DFT results

| Formula | Symmetry | Case | Functional | μ(Be) in the lowest-energy state [μ_B] | Relaxation volume in the lowest-energy state [Å³] | d_min(Be-N) in the lowest-energy configuration [Å] |
|---|---|---|---|---|---|---|
| Ta2N | #162 | beryllium diffusion by exchange with a vacancy, substitutional on the Ta site, paired with V_Ta | r²SCAN | 0 | -5.6 | 1.67 |